Ti6C2O2N in C2/m
functional: r2SCAN
absorption cross section per particle volume (C_abs/V) for a small sphere immersed in water, 400 to 700 nm: 24 μm²/μm³
absorption cross section per particle volume (C_abs/V) for a small sphere immersed in water, 700 to 1350 nm: 5.0 μm²/μm³